At the DD-RSH-CAM level, interstitial As in Cu2O [Pn-3m] (remark: this charge state isn't settled) shows a nearest-neighbour As–Cu distance, charge state +1 of 2.38 Å, a nearest-neighbour As–Cu distance, charge state 0 of 2.30 Å and a nearest-neighbour As–O distance, charge state -1 of 1.82 Å.